First-principles data

r2SCAN meta-GGA predicts that neutral Vac_K (next to 6 Bi and 8 K) in K5AuBi2 (space group #166) (32-atom cell) has a maximum spin magnetic moment on a single atom of 0.062 μB.
DFT (PBEsol) predicts that a neutral H interstitial in NaCaYF6 (space group P3) (27-atom cell) (remark: doubtful) has a maximum spin magnetic moment on a single atom of 0.672 μB.
HSE06 hybrid DFT predicts that Ga substituting for Ge in V4GeSe8 (space group F-43m) (1 in 4) has a maximum spin magnetic moment on a single atom of 2.068 μB.
HLE17 predicts that Na4H12N8C8O11F (space group #8) has a maximum spin magnetic moment on a single atom of 0.565 μB.
HSE06 hybrid DFT gives In2CrTeO8(010) (space group #65) (10.3 Å film) a maximum spin magnetic moment on a single atom of 1.900 μB.
DFT (PBEsol) predicts that TiMnO4 (space group #66) has a maximum spin magnetic moment on a single atom of 2.474 μB.
r2SCAN meta-GGA predicts that Y2MnSnO6 (space group #146) has a maximum spin magnetic moment on a single atom of 4.127 μB.
HSE06 hybrid DFT predicts that the (010) surface of Fe2Nb2O7 (space group C2/m) (12.1 Å film) has a maximum spin magnetic moment on a single atom of 3.610 μB.
HSE06 hybrid DFT gives Ni2Ge3O8(110) (space group #12) (9.8 Å film) a maximum spin magnetic moment on a single atom of 1.743 μB.
r²SCAN+rVV10 gives Mg2Y3CrS8 (space group R-3m) a maximum spin magnetic moment on a single atom of 2.953 μB.
r2SCAN meta-GGA predicts that the (100) surface of YVO3 (space group Pnma) (8.4 Å film) has a maximum spin magnetic moment on a single atom of 1.618 μB.
MVS gives Rb2IrF6 (space group Fm-3m) a maximum spin magnetic moment on a single atom of 0.702 μB.